Computed values

We ran r2SCAN on Mo2Nb2CN3 (space group Pm) and found that its N(E) within ~0.2 eV of EF is 0.244 states/eV per atom.

When L10 PtV (+1.5% equibiaxial strain in (100)) is calculated with HSE06, the N(E) within ~0.2 eV of EF is 0.434 states/eV per atom, the average vF is 6.896 10⁵ m/s, the strain-induced change in total energy is 12.39 meV per atom and the average in-plane stress (σxx + σyy)/2 (tensile > 0) is 9.344 GPa.

We ran LDA on ZnCoZr (space group Cmcm) (+0.8% [001] uniaxial strain) and found that its N(E) within ~0.2 eV of EF is 0.586 states/eV per atom, its strain-induced change in total energy is 0.494 meV per atom and its tension-positive uniaxial stress is 1.282 GPa.

When CoBa2Si (space group R3m) is calculated with r2SCAN, the N(E) within ~0.2 eV of EF is 1.120 states/eV per atom and the average vF is 2.205 10⁵ m/s.